## RuNb2O6 (P212121)
r²SCAN results
D_calc: 6.38 g/cm3
ΔE vs. competing phases: 21 meV per atom
cohesion energy: 6.45 eV atom⁻¹

## KSrNbVO6 (Fddd, #70)
r²SCAN results
site magnetic moment (max.): 0.73 μB
saturation magnetisation μ_0M_s: 0.00 T
ferromagnetic stabilization energy relative to the lowest competing magnetic order: -6 meV per magnetic atom

## Li4MnSi2O7 (Cc, #9)
HSE06 results
computed band gap: 5.03 eV

## Na6Li2Co5MnW6O28 (Cm, #8)
HSE06 results
remark: the magnetic order is undecided
site magnetic moment (max.): 4.35 μB
saturation magnetisation μ_0M_s: 0.04 T
ferromagnetic stabilization energy relative to the lowest competing magnetic order: -31 meV per magnetic atom

## CaPt3P2F2 (C2/m), no spin
r²SCAN results
heat of formation: -1.83 eV atom⁻¹

## Ba12Fe14O33 (I-4, #82)
r²SCAN+U results
heat of formation: -2.28 eV atom⁻¹

## CuV12O30(0 0 1) surface (C2/m, #12)
r²SCAN results
vacuum work function: 5.24 eV

## RbK5Si6B18 (P-3m1)
HSE06 results
computed band gap: 3.02 eV

## Mn2NCl (Pna21, #33)
r²SCAN+U+rVV10 results
V/N: 17.7 Å3/atom

## SrCoPd (P21/m, #11)
r²SCAN results
heat of formation: -0.36 eV atom⁻¹

## Mg3VO4 (Pm-3m, #221)
HSE06 results
magnetization M: 0.00 μB/atom

## BiRhRuO6 (P4mm, #99)
r²SCAN+rVV10 results
site magnetic moment (max.): 0.84 μB
saturation magnetisation μ_0M_s: 0.16 T
magnitude of the spin polarisation P at the Fermi energy: 84 %
ferromagnetic stabilization energy relative to the lowest competing magnetic order: 10 meV per magnetic atom

## W2Re3Os4B (P63/mmc, #194), NM calculation
r²SCAN results
V/N: 13.8 Å3/atom

## RhGa3P2 (P3m1)
r²SCAN+rVV10 results
V/N: 18.7 Å3/atom

## Ca2PbSnTeSe3 (Pmmm, #47)
r²SCAN+rVV10 results
V/N: 28.5 Å3/atom

## Ba2NiPdO4 (P21/m, #11)
G0W0@r²SCAN, before the exciton results
computed fundamental gap from G0W0 without electron–hole interaction: 2.61 eV

## Ge3MoSe6 (P1, #1)
r²SCAN+rVV10 results
heat of formation: -0.39 eV atom⁻¹

## LaSbO4 (P21/c, #14)
r²SCAN+rVV10 results
D_calc: 6.19 g/cm3
cohesion energy: 5.70 eV atom⁻¹

## NiCoS4 (P21/c)
r²SCAN results
compression modulus: 103 GPa

## CaYCo2N2 (P-4m2, #115), double counting: following, bands: r2scan, kelvin: 600
r²SCAN+DMFT at 600 K, paramagnetic results
DMFT bandgap E_g in the PM phase: 0.0 eV
maximum single-axis long-lived local moment of the paramagnetic phase from DMFT: 0.70 μB
largest DMFT instantaneous local moment m_inst along the spin quantisation axis: 1.54 μB

## Ra2SiO4 (C2/m)
r²SCAN results
first-step gravimetric water uptake from ice, relative to the starting solid: 13.2 %

## HfO2 (P-62m), no spin
r²SCAN results
D_calc: 11.98 g/cm3
cohesion energy: 7.71 eV atom⁻¹
lab value: HfO2 (monoclinic, P21/c): cohesive energy 7.6959 eV per atom (0 K); HfO2 (phase not stated): density 10.01 g/cm³

## SrFe5OsO11 (Pnma, #62)
r²SCAN+U results
D_calc: 6.15 g/cm3
ΔE vs. competing phases: 23 meV per atom

## CoGaAl (Cmcm)
r²SCAN results
heat of formation: -0.33 eV atom⁻¹